Calculated properties

Q: What does AM05 give for NbTaN2 (Pc) (remark: doubtful)?
A: The hole mass (harmonic mean over directions) is 0.167 m_e.

Task: estimate the DFT-LDA result for the (10-10) surface of wurtzite ZnSe (P63mc) (6.9 Å film) (remark: doubtful: it includes the strain energy of another functional's geometry).
Answer: surface energy 0.46 J/m²
Measurements on ZnSe (F-43m) find a surface energy of 0.6 J/m² ((110) face, fracture energy, fracture experiments).

Q: What does DFT (PBE) give for AgLi3C2O6 (P1) (remark: doubtful)?
A: The hole mass (harmonic mean over directions) is 2.537 m_e.

Q: What does HSE06@PBE give for the TaAgS3(001) surface (Pnma) (18.4 Å thick film)?
A: The computed band gap is 1.42 eV.